Computed values

WCl4 (Ccc2) | r²SCAN+U+rVV10 | ΔE_f: -1.0 eV per atom [measured: WCl4 (C2/m): formation enthalpy -443 kJ/mol (298 K)]
Fe2ThPaN4 (P4/mmm) | DFT-r2SCAN | ΔE_f: -1.2 eV per atom
PtAu2Cl4 (C2/m) | r²SCAN+D4 | ΔE_f: -0.4 eV per atom
CaAu3Ge2 (Imma) | DFT-r2SCAN | ΔE_f: -0.2 eV per atom
AgAuBr2 (P-42m) | r²SCAN+rVV10 | ΔE_f: -0.2 eV per atom
CuAuI2 (C2/m) | r²SCAN+rVV10 | ΔE_f: -0.1 eV per atom
CsBiS2 (C2/c) | r²SCAN+rVV10 | ΔE_f: -0.9 eV per atom
EuTa2Os4Si2 (I4/mmm) | DFT-r2SCAN | ΔE_f: -0.5 eV per atom
Zr4AlSi (P4/mcc) | DFT-r2SCAN | ΔE_f: -0.6 eV per atom
Hg5O4Cl2 (C2/m) | r²SCAN+D4 | ΔE_f: -0.5 eV per atom
MoCl3 (Pmmn) | r²SCAN+rVV10 | ΔE_f: -1.2 eV per atom [measured: MoCl3 (phase not stated): formation enthalpy -92.5 kcal/mol, or -1 eV/atom (298 K)]
MnSn2F6 (C2/c) | r²SCAN+U | ΔE_f: -2.6 eV per atom
Re3B (Pnma) | DFT-PBE | ΔE_f: -0.2 eV per atom
FeCl2 (C2/m) | r²SCAN+rVV10 | ΔE_f: -1.1 eV per atom [measured: FeCl2 (R-3m): formation enthalpy -341.79 kJ/mol (298.15 K)]
RbFe2As2 (I4/mmm) | DFT-r2SCAN | ΔE_f: -0.4 eV per atom
Nd(OH)3·H2O (P21/m) | DFT-r2SCAN | ΔE_f: -1.7 eV per atom
CoMn2O4 (Cm) | r²SCAN+rVV10 | ΔE_f: -1.9 eV per atom
LiAuI4 (P21/c) | optB86b-vdW | ΔE_f: -0.4 eV per atom
Na2MnSnP (P4/nmm) | DFT-r2SCAN | ΔE_f: -0.5 eV per atom
LiBeH3 (C2/c) | DFT-PBE | ΔE_f: -0.2 eV per atom
RbMn2SbS (I4mm) | r²SCAN+rVV10 | ΔE_f: -0.8 eV per atom
MoFeP (P-62m) | DFT-PBE | ΔE_f: -0.6 eV per atom
full-Heusler Li2TlBi | DFT-r2SCAN | ΔE_f: -0.4 eV per atom
KSc(SO4)2 (P-3m1) | PBE0 | ΔE_f: -2.1 eV per atom